## Ge2MoO7 (No. 1)
DFT (r2SCAN) results
volume: 11.7 Å3/atom

## WFeSi (tungsten iron silicide) (No. 62)
DFT (r2SCAN) results
volume: 12.9 Å3/atom

## CoAu2Te5 (P21/m)
r2SCAN+rVV10 results
crystal density: 9.16 g/cc
energy above the convex hull of competing phases: 54 meV atom⁻¹
cohesive energy (E_coh): 3.21 eV/atom
total DOS at the Fermi energy: 0.38 per eV per atom

## BaSrVWO6 (No. 148)
r2SCANh results
maximum magnetic moment on an individual atom: 1.80 Bohr magnetons
μ_0M_s: 0.00 T
energy of the lowest non-ferromagnetic order relative to the ferromagnetic state: -147 meV per magnetic atom

## LiTi2Fe2Rh4Ge3 (No. 164), double counting: fixed, bands: pbesol, kelvin: 600
PBEsol+DMFT at 600 K with a fixed double counting results
proportion of states on the magnetic ions at the poorer edge of the DMFT band gap, defined as 0 if the gap is absent or set by a broad band: 0.00 %

## TiNb2Fe2Ru2Ga (No. 115)
DFT-PBEsol results
computed band gap: 0.00 eV

## AlP3O6N2 (No. 5)
r2SCAN+rVV10 results
volume: 12.6 Å3/atom

## TiNb3O6 (R-3)
r2SCAN+U results
formation enthalpy: -2.84 eV/atom

## BaO (baria) (No. 220)
DFT (r2SCAN) results
volume: 24.8 Å3/atom

## intermetallic Ti2MoCr (No. 129)
DFT (r2SCAN) results
crystal density: 6.42 g/cc
energy above the convex hull of competing phases: 85 meV atom⁻¹
cohesive energy (E_coh): 4.60 eV/atom
total DOS at the Fermi energy: 1.06 per eV per atom

## Zn3Fe2GeS8 (P-421c)
DFT (r2SCAN) results
maximum magnetic moment on an individual atom: 3.43 Bohr magnetons
μ_0M_s: 0.00 T
energy of the lowest non-ferromagnetic order relative to the ferromagnetic state: -471 meV per magnetic atom

## Hf3WN6 (hafnium tungsten nitride) (No. 2), without spin polarization
DFT (r2SCAN) results
volume: 12.3 Å3/atom

## α-manganese(II) orthogermanate
hybrid DFT (HSE06) results
average altermagnetic spin splitting (HSE06): 0.021 eV

## W2Ge (I4/mcm)
DFT (r2SCAN) results
volume: 15.3 Å3/atom

## SrAcFeTaO6 (No. 7)
r2SCAN+U results
energy required to liberate one O2 molecule: 6.71 eV per molecule
mass loss as O2 in the first decomposition step: 2.5 %

## Fe2IrO6 (iron iridium oxide) (No. 162)
r2SCAN+U results
formation enthalpy: -1.23 eV/atom

## Cs2MnF5 (cesium manganese fluoride) (No. 123)
r2SCAN+U results
total magnetic moment per atom: 0.00 μB/atom

## MgZn2GaN3 (magnesium zinc gallium nitride) (No. 160)
AFQMC on cohesion (with the RPA's size correction) results
atomisation energy per atom calculated with AFQMC: 3.54 eV/atom

## NaMnO2 (Pmmn)
r2SCAN+U results
B0: 104 GPa

## Ag4CoS3 (silver cobalt sulfide) (No. 2)
r2SCAN+rVV10 results
crystal density: 6.24 g/cc
energy above the convex hull of competing phases: 114 meV atom⁻¹
cohesive energy (E_coh): 3.49 eV/atom

## AgBi2GaO5 (silver bismuth gallium oxide) (No. 2)
r2SCAN+rVV10 results
formation enthalpy: -1.33 eV/atom

## CrTeI (No. 92)
r2SCAN+rVV10 results
shear modulus G: 19 GPa
elastic modulus (E): 48 GPa

## LiY2O2N (R3m)
r2SCAN+rVV10 results
volume: 13.6 Å3/atom

## La2SiO4 (No. 2)
DFT (r2SCAN) results
formation enthalpy: -3.30 eV/atom

## Bi2Ni2O5 (C2/m)
r2SCAN+U+rVV10 results
total magnetic moment per atom: 0.00 μB/atom

## Sb2F5 (No. 5)
r2SCAN+rVV10 results
total magnetic moment per atom: 0.00 μB/atom

## MnF3 (manganic fluoride) (No. 19), transition: Curie
HSE06 fit to orders, Monte Carlo results
TC from Jij fitted to HSE06 energies of spin configurations: 12 K

## Ti2In2N (titanium indium nitride) (No. 166)
DFT (r2SCAN) results
volume: 16.5 Å3/atom

## MnCuZnP2 (Pm)
r2SCAN+rVV10 results
volume: 13.8 Å3/atom

## MgPdInSb3 (magnesium palladium indium antimonide) (No. 8)
r2SCAN+rVV10 results
volume: 25.7 Å3/atom

## SrCdI4 (strontium cadmium iodide) (No. 63), (1 1 0) surface
r2SCAN+rVV10 results
valence band maximum below the vacuum level: 6.81 eV

## Au3AlO4 (P-1)
DFT (r2SCAN) results
shear modulus G: 50 GPa
elastic modulus (E): 134 GPa